MnFe₃ (#123), under biaxial strain of -2% in the (110) plane by LDA -> net magnetic moment 1.77 μB/atom